DFT results

r2SCAN+U run on tetragonal NaBa2Fe3O7 (100) (P-42_1m) finished: surface energy per unit area = 0.6 J/m2